* amorphous 2:1:2 indium-gallium-zinc oxide, O atom (bonded to 2 Ga and 1 Zn; 2.86 Å from the defect) at an O vacancy holding one H (charge -1; as H on metal; the missing O was bonded to 1 In, 1 Ga and 2 Zn; nearest metals Ga at 1.5 Å, In at 1.9 Å, Zn at 2.2 Å, In at 3.0 Å and In at 3.6 Å): HSE06 on r2SCAN geometries (remark: such values missed their lab check; a learned potential made the glass; metals trap two of the electrons, and in HSE06 such forms are almost never as stable as charge +1) nuclear quadrupole coupling constant C_Q of ¹⁷O 5.53 MHz
* amorphous InGaZnO₄, O atom (bonded to 1 In, 2 Ga and 1 Zn; to 1 In and 2 Ga without the defect; 3.48 Å from the defect) at an O vacancy holding two H (charge +2; as one H on metal and a hydroxyl; the missing O was bonded to 1 In and 2 Ga; nearest metals Ga at 1.9 Å, Ga at 2.1 Å, In at 2.3 Å, Zn at 2.9 Å and Zn at 3.1 Å): HSE06 on r2SCAN geometries (remark: such values missed their lab check; a learned potential made the glass; includes a lasting rearrangement of the glass) nuclear quadrupole coupling constant C_Q of ¹⁷O 4.34 MHz